DFT results

crystal & symmetry & functional & volume after relaxation with a machine-learning interatomic potential instead of DFT [A^3/atom] & MLIP formation energy (MLIP-relaxed structure, no DFT relaxation) [eV/atom] & MLP-predicted formation energy with respect to competing phases for a structure relaxed by the MLP only, without DFT [meV per atom] \\
\hline
monoclinic PtZrS3 & P2_1/m & a learned potential, on a structure that the potential relaxed and DFT didn't & 20.21 & -1.062 & 154 \\
hexagonal BaAg2Sn3 & P6/mmm & a learned potential, on a structure that the potential relaxed and DFT didn't & 26.00 & -0.312 & 75 \\
K5BiWO4 & R-3m & a learned potential, on a structure that the potential relaxed and DFT didn't & 25.81 & -1.632 & 23 \\
tetragonal KNi2Sn2 & I4/mmm & a learned potential, on a structure that the potential relaxed and DFT didn't & 22.43 & -0.088 & 223 \\
cubic Nb3As2Se5 & Pm-3m & a learned potential, on a structure that the potential relaxed and DFT didn't & 18.69 & -0.811 & 17 \\
hexagonal Mg2BeAl2B10 & P6/mmm & a learned potential, on a structure that the potential relaxed and DFT didn't & 8.54 & -0.096 & 66 \\
orthorhombic Cs3PtGe4 & Pmmn & a learned potential, on a structure that the potential relaxed and DFT didn't & 34.26 & -0.249 & 70 \\
rhombohedral Li3SrMg4Pt2 & R-3m & a learned potential, on a structure that the potential relaxed and DFT didn't & 19.28 & -0.404 & 65 \\